Calculated properties

Compound, Space group, Functional, "Resistivity × MFP, worst axis [×10⁻¹⁶ Ω m²]"
monoclinic Pd₂Y₂Ge, C2/c, DFT (r2SCAN), 55.4